First-principles data

Compound  Space group  System  Method  Remark  Result
C49 hafnium digermanide  -  -1% (001) biaxial strain  DFT (PBEsol)  -  density of states within about 0.2 eV of the Fermi energy 0.274 states/eV per atom; energy relative to the unstrained structure 2.598 meV atom⁻¹; mean in-plane stress (negative in compression) -2.202 GPa
intermetallic SrBi2  Cmcm  -  DFT (LDA)  doubtful  density of states within about 0.2 eV of the Fermi energy 0.397 states/eV per atom
ordered Mg0.25Zn0.75S  Pm-3m  -  DFT (PBE)  doubtful  density of states within about 0.2 eV of the Fermi energy 0.078 states/eV per atom
Li2I3 (lithium iodide)  R-3c  P = 8 GPa  DFT (PBE)  -  density of states within about 0.2 eV of the Fermi energy 0.533 states/eV per atom
NbOS  Cmmm  -  DFT (PBE)  -  density of states within about 0.2 eV of the Fermi energy 0.534 states/eV per atom
InGaNSb  R3m  -  PBEsol+D3(BJ)  -  density of states within about 0.2 eV of the Fermi energy 0.236 states/eV per atom
intermetallic MgAg2In  Fm-3m  under uniaxial strain of -1.5% in the [111] direction  DFT (PBE)  doubtful: the k-mesh, or the interpolation on it, may be too coarse  density of states within about 0.2 eV of the Fermi energy 0.213 states/eV per atom; average band velocity magnitude at EF 13.94 10⁵ m/s
ordered Sn0.125Si0.375Ge0.5  R3m  -2.25% (0001) biaxial strain  DFT (PBE)  -  density of states within about 0.2 eV of the Fermi energy 0.099 states/eV per atom; energy relative to the unstrained structure 11.83 meV atom⁻¹; mean in-plane stress (negative in compression) -3.477 GPa
AuBSe2  P3m1  -  WC  -  density of states within about 0.2 eV of the Fermi energy 0.256 states/eV per atom
C15 TiCo2  -  -  DFT (PBE)  doubtful: the average over energy may be far from the value at the Fermi level itself, and can even change the other way  density of states within about 0.2 eV of the Fermi energy 1.386 states/eV per atom; spin polarisation of the electronic states near the Fermi level -26.92 %
intermetallic Ag2In2Sn  Cm  -  DFT (r2SCAN)  doubtful: the k-mesh, or the interpolation on it, may be too coarse  density of states within about 0.2 eV of the Fermi energy 0.349 states/eV per atom
GeBiSbTe4  R3m  -  rVV10  -  density of states within about 0.2 eV of the Fermi energy 0.119 states/eV per atom